Calculated properties

OH⁻ + ZrO(OH) fragmentation channel of gas-phase ZrO(OH)2⁻ / ωB97M-V//ωB97X-D3(BJ) (remark: not checked against measurements) / 0 K dissociation energy: 4.61 eV
anion dissociation (ZrH3(SH)⁻ → ZrH2(SH) + H⁻, gas phase) / ωB97M-V//ωB97X-D3(BJ) (remark: not checked against measurements) / 0 K dissociation energy: 3.51 eV
gas-phase dissociation RuCpEt(CO)⁺ → RuCp(CO)⁺ + C2H5 / ωB97M-V//ωB97X-D3(BJ) (remark: not checked against measurements) / 0 K dissociation energy: 2.30 eV
gas-phase dissociation GeH2MeCl⁻ → GeH2Cl + CH3⁻ / ωB97M-V//ωB97X-D3(BJ) (remark: not checked against measurements; the ion is at best metastable; a dipole-bound anion wouldn't show in this basis) / 0 K dissociation energy: 3.29 eV
gas-phase formation of Cl⁻ and SnCl(AsH3) from the loosely held adduct SnCl2(AsH3)⁻ / ωB97M-V//ωB97X-D3(BJ) (remark: not checked against measurements) / 0 K dissociation energy: 1.84 eV
the gas-phase dissociation Hf(MeCp)2Me(OMe)⁻ → Hf(MeCp)2Me + OCH3⁻ / ωB97M-V//ωB97X-D3(BJ) (remark: not checked against measurements; more diffuse functions might bind the anion more; the ion is at best metastable) / 0 K dissociation energy: 2.79 eV
gas-phase unimolecular decomposition of the BH2F cation to BHF + H⁺ / ωB97M-V//ωB97X-D3(BJ) (remark: not checked against measurements) / 0 K dissociation energy: 6.11 eV
gas-phase dissociation PhOMe⁺ → OPh + CH3⁺, parent molecule: anisole / ωB97M-V//ωB97X-D3(BJ) (remark: not checked against measurements) / 0 K dissociation energy: 4.40 eV
the gas-phase dissociation IrCl(PF3)2⁻ → Ir(PF3)2 + Cl⁻ / ωB97M-V//ωB97X-D3(BJ) (remark: not checked against measurements) / 0 K dissociation energy: 3.25 eV
the gas-phase dissociation TiOF2⁻ → TiOF⁻ + F / ωB97M-V//ωB97X-D3(BJ) (remark: not checked against measurements; a ground state's spin is unsure) / 0 K dissociation energy: 6.81 eV
reaction AsH⁻(g) → As(g) + H⁻(g) / ωB97M-V//ωB97X-D3(BJ) (remark: not checked against measurements) / 0 K dissociation energy: 3.06 eV
anion dissociation (BClBr⁻ → BBr + Cl⁻, gas phase) / ωB97M-V//ωB97X-D3(BJ) (remark: not checked against measurements) / 0 K dissociation energy: 1.47 eV
gas-phase dissociation tBuCl⁻ (in loosely held pieces) → CH3CCl(CH2)CH3⁻ (as loosely held pieces) + H, parent molecule: tert-butyl chloride / ωB97M-V//ωB97X-D3(BJ) (remark: not checked against measurements) / 0 K dissociation energy: 1.51 eV
the gas-phase dissociation YF3⁺ → YF2 + F⁺ / ωB97M-V//ωB97X-D3(BJ) (remark: not checked against measurements) / 0 K dissociation energy: 11.83 eV
the gas-phase dissociation pyrrolidine⁺ → NC4H8⁺ (rearranged) + H / ωB97M-V//ωB97X-D3(BJ) (remark: not checked against measurements) / 0 K dissociation energy: 1.16 eV
gas-phase dissociation AlHEt2⁻ → AlEt2⁻ + H / ωB97M-V//ωB97X-D3(BJ) (remark: not checked against measurements; the ion is at best metastable) / 0 K dissociation energy: 2.63 eV
gas-phase dissociation Mo(CO)5(CNMe)⁺ → Mo(CO)4(CNMe)⁺ + CO, CNMe: methyl isocyanide / ωB97M-V//ωB97X-D3(BJ) (remark: not checked against measurements; far from the other functionals) / 0 K dissociation energy: 1.43 eV
gas-phase dissociation GaMe2(OH2)⁺ → GaMe(OH2)⁺ + CH3 / ωB97M-V//ωB97X-D3(BJ) (remark: not checked against measurements) / 0 K dissociation energy: 3.41 eV
the gas-phase dissociation Mo(NtBu)Me2⁻ → MoMe2⁻ + NtBu / ωB97M-V//ωB97X-D3(BJ) (remark: not checked against measurements; a ground state's spin is unsure) / 0 K dissociation energy: 4.70 eV
unimolecular decomposition C6F12O⁻ → F + CF3CFC(O)CF(CF3)2⁻ in vacuum, parent molecule: perfluoro(2-methyl-3-pentanone) / ωB97M-V//ωB97X-D3(BJ) (remark: not checked against measurements) / 0 K dissociation energy: 2.85 eV
dissociation of GaBr⁺ into Ga and Br⁺ in the gas phase / ωB97M-V//ωB97X-D3(BJ) (remark: not checked against measurements) / 0 K dissociation energy: 6.19 eV
the gas-phase dissociation Ga(acac)2⁺ → Ga(acac) + acac⁺ (rearranged), acac: acetylacetonato / ωB97M-V//ωB97X-D3(BJ) (remark: not checked against measurements) / 0 K dissociation energy: 5.59 eV
the gas-phase dissociation CoMe(CO)2⁻ → Co(CO)2⁻ + CH3 / ωB97M-V//ωB97X-D3(BJ) (remark: not checked against measurements; unsure, as CCSD(T) disagrees; spin-contaminated; a ground state's spin is unsure) / 0 K dissociation energy: 2.36 eV
the gas-phase dissociation BMe(OH)⁺ → BMe⁺ + OH / ωB97M-V//ωB97X-D3(BJ) (remark: not checked against measurements) / 0 K dissociation energy: 7.83 eV
anion dissociation (FeF(CO)3⁻ → Fe(CO)3 + F⁻, gas phase) / ωB97M-V//ωB97X-D3(BJ) (remark: not checked against measurements; spin-contaminated) / 0 K dissociation energy: 3.40 eV
gas-phase dissociation GaHMe2⁻ → GaMe2 + H⁻ / ωB97M-V//ωB97X-D3(BJ) (remark: not checked against measurements; the ion is at best metastable) / 0 K dissociation energy: 2.55 eV
the gas-phase dissociation RhBr(CO)3⁻ → RhBr(CO)2⁻ + CO / ωB97M-V//ωB97X-D3(BJ) (remark: not checked against measurements) / 0 K dissociation energy: 0.60 eV
gas-phase dissociation i-C3F7CN⁻ (much stretched) → CF3CF(CF2)CN⁻ (much stretched) + F, parent molecule: heptafluoroisobutyronitrile / ωB97M-V//ωB97X-D3(BJ) (remark: not checked against measurements) / 0 K dissociation energy: 3.75 eV
gas-phase dissociation InCl3(NMe3)⁺ (in loosely held pieces) → InCl3⁺ + NMe3 / ωB97M-V//ωB97X-D3(BJ) (remark: not checked against measurements) / 0 K dissociation energy: 3.65 eV
gas-phase dissociation Htriaz⁺ (rearranged) → CH3CHNNNHCH(CH3)2⁺ + CH3, parent molecule: 1,3-diisopropyltriazene / ωB97M-V//ωB97X-D3(BJ) (remark: not checked against measurements; the ion is at best metastable) / 0 K dissociation energy: 1.75 eV
gas-phase dissociation SiHMe(OEt)2⁺ → SiMe(OEt)2⁺ + H / ωB97M-V//ωB97X-D3(BJ) (remark: not checked against measurements) / 0 K dissociation energy: 0.32 eV
gas-phase dissociation TiCl3(NEtMe)⁺ → TiCl3⁺ + NEtMe / ωB97M-V//ωB97X-D3(BJ) (remark: not checked against measurements; the ion is at best metastable) / 0 K dissociation energy: 3.42 eV